Calculations on PbMgSSe (space group P2/m) with r2SCAN yield a mean distance between the magnesium site and the 6 closest atoms of 2.893 Å.
With PBEsol, we obtain for BaSrMg4O6 (space group C2/m) a mean distance between the magnesium site and the 6 closest atoms of 2.206 Å.